DFT results

| Compound | Space group | Case | Theory | Remark | Apparent carrier density 1/(e·abs(⟨RH⟩)) at 295 K [×10²² cm⁻³] | Hall mobility μH at 295 K per nanometer of mean free path [cm² V⁻¹ s⁻¹] |
|---|---|---|---|---|---|---|
| Ni2Ga | P63/mmc | r2SCAN structure | r²SCAN+SOC + Boltzmann transport with a constant mean free path | the same calculation in r2SCAN missed its lab check; the lattice has imaginary phonons at 295 K in one or more functionals; so anisotropic that a polycrystal's value can lie far from the mean | 19.5 | 0.272 |
| KHg2-type SrAl2 | - | crystal structure from r2SCAN, cell edges a, c, b in order of increasing length | r²SCAN+SOC + Boltzmann transport with a constant mean free path | the same calculation in r2SCAN missed its lab check; so anisotropic that a polycrystal's value can lie far from the mean | 1.59 | 0.733 |
| Hf5Pd9P7 | #38 | crystal structure from r2SCAN, cell edges a, c, b in order of increasing length | LAK + Boltzmann transport with a constant mean free path | the same calculation in r2SCAN missed its lab check; so anisotropic that a polycrystal's value can lie far from the mean | 1.07 | 1.09 |
| cubic nickel diphosphide | - | geometry optimized at the r²SCAN level | PBEsol + Boltzmann transport with a constant mean free path | the same calculation in r2SCAN missed its lab check; it has a gap, or nearly one, in some functional, so may be no metal | 0.0947 | 7.54 |
| AlB2-type TaB2 | P6/mmm | r2SCAN structure | PBEsol + Boltzmann transport with a constant mean free path | the same calculation in r2SCAN missed its lab check | 5.46 | 1.98 |
| BaPdSi | #198 | geometry optimized at the r²SCAN level | r²SCAN + Boltzmann transport with a constant mean free path | this method missed its lab check | 0.417 | 3.25 |
| YRh2Si | P63/mmc | r2SCAN structure | LAK + Boltzmann transport with a constant mean free path | the same calculation in r2SCAN missed its lab check; so anisotropic that a polycrystal's value can lie far from the mean | 2.03 | 1.19 |
| LiC6 | #191 | geometry optimized at the r²SCAN level | r²SCAN + Boltzmann transport with a constant mean free path | this method missed its lab check; so anisotropic that a polycrystal's value can lie far from the mean | 2.42 | 2.04 |